First-principles data

Task: estimate the r2SCAN+rVV10 result for the reaction Al(CH3)3(g) → Al(CH3)2* + CH3* (dissociative adsorption; Al(CH3)2 goes to the N atom and CH3 to the Al atom) at two bonded surface atoms (bare Al and bare N) on clean AlN (10-10) facet (slab model with a 1.23 nm² lateral cell).
Answer: bond distance of the new Al-N bond in the product state 1.80 Å and bond distance of the new C-Al bond in the product state 1.98 Å